Calculated properties

GaAs (gallium(III) arsenide), Cr-for-Ga substitution (Cr_{Ga}), charge -1, spin 2, about Cs symmetry, nucleus: As with 3 Ga at 2.41 to 2.44 Å and 1 Cr at 2.48 Å, 2.48 Å from the atom with the most spin by HSE06 (remark: the isotropic part lacks core polarization; in a test radical the isotropic part was over 25% off the all-electron value) => Fermi contact hyperfine constant of ⁷⁵As -38.9 MHz, axial component T of the As-75 hyperfine tensor (A∥ = a_iso + 2T) -6.09 MHz